First-principles data

RbIBr6 (R-3m, rhombohedral) by r2SCAN => formation energy from the elements -0.67 eV per atom
Sr3PtAl2InPb2 (Amm2, orthorhombic) by r2SCAN => volume 26.9 A^3/atom
W2Sn3S6Se4 (P3m1) by TM => mean density of states in a window of roughly ±0.4 eV centred on E_F 0.243 states/eV per atom
Pt2Ni (Immm), spins alternating (110) planes by PBEsol => volume 13.6 A^3/atom
In3As2Sb (P-3m1), -2.4% uniaxial strain along [0001] by AM05 => theoretical E_gap 0.00 eV
TaNb2Co8Al (R3m, rhombohedral), in the ferromagnetic phase by PBEsol (remark: doubtful) => net magnetic moment μ 0.01 μB/atom
CuTi4Al5 (P4/mmm, tetragonal), +0.75% [001]/[110] shear strain by optB88-vdW => mean density of states in a window of roughly ±0.2 eV centred on E_F 0.734 states/eV per atom
CdSr2PtO5 (Immm, orthorhombic) by SevenNet-0 (machine-learned potential) => volume 15.2 A^3/atom